Calculated properties

| crystal | system | theory | remark | stable charge with the Fermi level at the VBM of 4H-SiC [e] | stable charge with the Fermi level at the CBM of 4H-SiC [e] |
|---|---|---|---|---|---|
| carbon vacancy close to the interface between a SiO₂ overlayer and 4H-SiC(11̄00) | 4H-SiC side of interface 2, depth 1.2 Å, site with 4 Si neighbors | TASK | one site in one model; shallow levels aren't counted; the carrier is trapped on other atoms nearby; involves a charge that breaks a bond of the interface's own | 2 | -2 |